{"compound": "H-terminated Si0.5Ge0.5(100)-(2×1) with each dimer atom singly H-capped vs. non-crystalline SiO2 with 4.1 OH per nm²", "system": "initial uptake of SiH3Cl with no inhibitor, precursor gas at 10 Pa", "method": "transition-state theory on rev-vdW-DF2//r2SCAN+rVV10 (no better than guessing on published processes)", "remark": "this method missed its lab check on sticking probabilities; first steps on ideal surfaces, not a film's selectivity; one patch of a glass that a learned potential made; the slab has a lower form; this approach missed its lab check on selectivity", "lg(uptake rate on H-terminated SiGe / uptake rate on SiO2) at 400 °C": -4.1, "lg(uptake rate on H-terminated SiGe / uptake rate on SiO2) at 500 °C": -3.4, "lg(uptake rate on H-terminated SiGe / uptake rate on SiO2) at 600 °C": -2.8}